Calculated properties

Q: What does r2SCAN+rVV10 give for a freestanding (010)-oriented HfO2 thin film 6 cation layers thick, cut from the ferroelectric orthorhombic Pca2_1 phase (c as the polar axis, uptake of 4 H2O per surface in a 26 Å² cell) (remark: not checked against measurements)?
A: The cation layer 1–2 spacing (surface layer = 1, avg. of both sides) is 2.296 Å, the cation layer 2–3 spacing (surface layer = 1, avg. of both sides) is 2.687 Å and the cation layer 3–4 spacing (surface layer = 1, avg. of both sides) is 2.323 Å.

Task: estimate the r2SCAN+rVV10 result for a freestanding (112)-oriented tetragonal ZrO2 (P42/nmc) thin film with a thickness of 3 cation layers (Miller indices referred to a 3.6 × 3.6 × 5.2 Å cell, clean surface, symmetry-constrained) (remark: not checked against measurements; keeps its phase only while its symmetry is held).
Answer: cation layer 1–2 spacing (surface layer = 1, avg. of both sides) 1.703 Å

Task: estimate the r2SCAN+rVV10 result for a freestanding (001)-oriented tetragonal Hf0.5Zr0.5O2 (P42/nmc) thin film with a thickness of 6 cation layers (indexed on a 3.6 × 3.6 × 5.2 Å cell, Hf and Zr in alternate planes, in-plane lattice relaxed, with areas as cut, bare) (remark: not checked against measurements; the film left that phase as it relaxed, and what it became depends on the search).
Answer: cation layer 1–2 spacing (surface layer = 1, avg. of both sides) 2.456 Å, cation layer 2–3 spacing (surface layer = 1, avg. of both sides) 2.740 Å and cation layer 3–4 spacing (surface layer = 1, avg. of both sides) 2.446 Å